Calculations on rock-salt HfN (compare: structure) with PBEsol against the same structure yield a PBEsol energy relative to the lower-energy structure in its trial report of 19 meV/atom.
Calculations on CsCl-type RuSi in Pm-3m (compare: structure) with PBEsol against the same structure yield a PBEsol energy relative to the lower-energy structure in its trial report of -11 meV/atom.
With PBEsol against the same structure, we obtain for HfIrSn in P-62m (compare: structure) a PBEsol energy relative to the lower-energy structure in its trial report of -16 meV/atom.